Compound	Symmetry	Method	Interband imaginary permittivity ε″ at 3 eV	Interband imaginary permittivity ε″ at 5 eV
AlFeZr	Imma, #74	r²SCAN	13	7.6